formula	space group	system	method	hydrolysis energy (forming NH3) [eV per H₂O]
tetragonal Cd5Sn3Ge2N10	I-4	anion: N	r²SCAN	-0.59
monoclinic Li4Ca3Si2N6	C2/m	anion: N	r²SCAN+rVV10	-2.79